Simulation summary

BiAu3Mg4 (space group R-3m) by MACE-MPA-0 (machine-learned potential) → elastic constant C44 14.04 GPa, Poisson's ratio (Hill average) 0.373
GaAl3In6P10 (space group Pm) by PBEsol → mean electron mass 0.13 electron masses
Ni2PtMo (space group I-4m2) by r²SCAN+rVV10 → density of states within about 0.2 eV of the Fermi level 0.742 states/eV per atom, mean Fermi velocity 3.221 10⁵ m/s
Sn2Pt9Co (space group P4/mmm), neutral Co antisite on the Sn site, 24-atom cell, from the pure elements by PET-OMat-S (machine-learned potential) (remark: not the ground state) → defect formation energy 1.5 eV